First-principles data

Q: What does PBEsol give for PtPdNi2Si2 (P4mm, no. 99)?
A: The DOS near EF (about ±0.2 eV) is 0.156 states/eV per atom, the Voigt–Reuss–Hill shear modulus is 75.11 GPa, the isotropic Young's modulus in the Voigt–Reuss–Hill (VRH) scheme is 202.5 GPa, the elastic constant C11 is 278.3 GPa, the elastic constant C12 is 198.0 GPa and the elastic constant C13 is 167.8 GPa.

Q: What does HSE06 give for WNb2S2Se4 (P3m1)?
A: The DOS near EF (about ±0.2 eV) is 0.440 states/eV per atom.

Task: estimate the rVV10 result for Ga4GeBi2Se (I-42m, no. 121).
Answer: DOS near EF (about ±0.2 eV) 0.074 states/eV per atom

Q: What does r2SCAN+SOC give for orthorhombic Cu3Ge?
A: The DOS near EF (about ±0.2 eV) is 0.265 states/eV per atom.

Task: estimate the r2SCAN+rVV10 result for Ag5Al (P4/mmm, no. 123) (uniaxially strained by +1.5% along [100], zero transverse strain).
Answer: DOS near EF (about ±0.2 eV) 0.276 states/eV per atom

Task: estimate the PBEsol result for Hf2Mo2C3N (Pmmm, no. 47).
Answer: DOS near EF (about ±0.2 eV) 0.463 states/eV per atom, Voigt–Reuss–Hill shear modulus 180.6 GPa, isotropic Young's modulus in the Voigt–Reuss–Hill (VRH) scheme 446.4 GPa, Poisson's ratio (Voigt–Reuss–Hill average) 0.236, longitudinal sound velocity vl (polycrystalline) 6.824 km s⁻¹ and vt (polycrystal) 4.013 km s⁻¹

Q: What does PBEsol give for GaBAsSb (Pmm2)?
A: The DOS near EF (about ±0.2 eV) is 0.064 states/eV per atom, the Voigt–Reuss–Hill shear modulus is 50.54 GPa, the isotropic Young's modulus in the Voigt–Reuss–Hill (VRH) scheme is 125.5 GPa, the Poisson's ratio (Voigt–Reuss–Hill average) is 0.241, the empirically estimated Vickers hardness is 7.631 GPa and the longitudinal sound velocity vl (polycrystalline) is 5.103 km s⁻¹.

Task: estimate the OFR2 result for YZr3N4 (Pm-3m, no. 221).
Answer: DOS near EF (about ±0.2 eV) 0.293 states/eV per atom

Task: estimate the r²SCAN result for CuAl5 (P-3m1, no. 164).
Answer: DOS near EF (about ±0.2 eV) 0.388 states/eV per atom

Task: estimate the HSEsol result for Mg2La2Pd (I4/mmm, no. 139) (ε_biax = -1.5% in the (001) plane).
Answer: DOS near EF (about ±0.2 eV) 0.711 states/eV per atom and half-trace of the in-plane stress tensor (compression negative) -0.920 GPa

Task: estimate the PBEsol result for Na2SnAs2 (P-3m1, no. 164).
Answer: DOS near EF (about ±0.2 eV) 0.391 states/eV per atom

Q: What does HSE06 give for Ni6InSb (P-6m2) (on the lattice of Pd6InSb)?
A: The DOS near EF (about ±0.2 eV) is 0.562 states/eV per atom.

Task: estimate the LDA result for Au3Ag (Cmmm).
Answer: DOS near EF (about ±0.2 eV) 0.291 states/eV per atom and average vF 12.20 10⁵ m/s

Task: estimate the r²SCAN result for Ag2NiO2 (R-3m, no. 166).
Answer: DOS near EF (about ±0.2 eV) 0.402 states/eV per atom, near-EF spin polarization 79.91 % and largest atomic spin magnetic moment 1.018 Bohr magnetons

Task: estimate the r²SCAN result for ordered Hf0.75Ti0.25Ir (Imm2, no. 44) (ε_biax = -1.5% in the (100) plane, all other strains zero).
Answer: DOS near EF (about ±0.2 eV) 0.604 states/eV per atom, elastic strain energy 12.75 meV per atom and half-trace of the in-plane stress tensor (compression negative) -8.396 GPa

Task: estimate the PBEsol result for Ba2IrCu (R3m, no. 160) (P = 0.5 GPa).
Answer: DOS near EF (about ±0.2 eV) 0.441 states/eV per atom

Q: What does optB88-vdW give for Sn3S3Se2Te (P3m1)?
A: The DOS near EF (about ±0.2 eV) is 0.172 states/eV per atom.

Q: What does HSE06 give for Ca3MgCu2 (P4/mmm) (-0.5% biaxial strain in the (100) plane)?
A: The DOS near EF (about ±0.2 eV) is 0.684 states/eV per atom.

Task: estimate the TPSS result for Hf3IrAl3Si2 (P-62m, no. 189).
Answer: DOS near EF (about ±0.2 eV) 0.574 states/eV per atom

Task: estimate the r²SCAN result for Al4N3Sb (Pm, no. 6).
Answer: DOS near EF (about ±0.2 eV) 0.180 states/eV per atom

Q: What does r²SCAN give for VPbO2 (R-3m, no. 166) (remark: doubtful: the cells may be in different spin or electronic states, so their differences needn't come from the stated change)?
A: The DOS near EF (about ±0.2 eV) is 0.500 states/eV per atom, the average vF is 3.112 10⁵ m/s and the near-EF spin polarization is 85.27 %.

Task: estimate the MS-B86bl result for Ti2NbAl5 (Pmmm).
Answer: DOS near EF (about ±0.2 eV) 0.414 states/eV per atom

Task: estimate the LDA result for ordered Ti2Se0.5S0.5 (P-6m2, no. 187) (in the Hf4SeS lattice) (remark: doubtful: the average over energy may be far from the value at the Fermi level itself, and can even change the other way).
Answer: DOS near EF (about ±0.2 eV) 0.974 states/eV per atom

Task: estimate the r²SCAN result for Sc2MoC2 (C2/c, no. 15).
Answer: DOS near EF (about ±0.2 eV) 0.492 states/eV per atom